Within LDA, WSiC2 in P6_3mc is found to have an E_f of 0.30 eV/atom.
Within rev-vdW-DF2, a sheet of GeSb2Se4 (remark: doubtful: the gap is so narrow that the bands may be crossed or inverted) is found to have a calculated band gap of 0.08 eV.
intermetallic Co4AgAuZn2 in P2_1/m (superlattice, 2/2 stacking) was studied in LDA, where its net magnetic moment μ equals 0.66 μ_B/atom.
Within HSE03, a sheet of indium telluride InTe is found to have an EA of 3.65 eV.
Within PBEsol, Al2VTaSc2As2 in Pm (superlattice, 2/2 stacking) is found to have a theoretical density of 6.526 g/cm³, a mean nearest-neighbour (NN) spacing of 2.583 angstrom, an a-axis length of 5.213 angstrom, a unit-cell edge length b of 3.762 angstrom, a c-axis length of 13.64 angstrom and a lattice angle β of the conventional cell of 90.01 °.
Within SCAN, a sheet of TaSe2 is found to have a mean density of states in a window of roughly ±0.2 eV centred on EF of 0.773 states/eV per atom.
the potassium silver tantalum oxide KAgTa2O6 in P4/mmm (superlattice, 1/1 stacking) was studied in PBE, where its G_VRH equals 89.38 GPa, its Hill-averaged Young's modulus equals 232.7 GPa, its νH equals 0.302, its polycrystalline P-wave velocity equals 6.354 km/s, its transverse acoustic velocity vT in polycrystalline form equals 3.385 km/s and its θD from elastic constants equals 480.4 K.
A sheet of indium sulfide InS was studied in HSE03, where its calculated Eg^dir equals 2.699 eV.
Within PET-MAD-S 1.6 (machine-learned potential), TaVNbCN2 in Amm2 (1 + 1 superlattice) is found to have a G_VRH of 148.1 GPa, a Hill-averaged Young's modulus of 373.2 GPa, a νH of 0.260, a polycrystalline P-wave velocity of 7.016 km/s, a transverse acoustic velocity vT in polycrystalline form of 3.997 km/s and a θD from elastic constants of 596.7 K.
Within MACE-MPA-0 (machine-learned potential), Nb2VTaC2N2 in Pm (superlattice, 1/1 stacking) is found to have a θD from elastic constants of 528.5 K.
Within SCAN, SnCoCuMn2Ge in P-6m2 (superlattice, 1/1 stacking) is found to have a net magnetic moment μ of 1.34 μ_B/atom.
Within PBE, the lead zirconium oxide PbZrO3 in P4mm is found to have an electron effective mass of 0.31 m₀.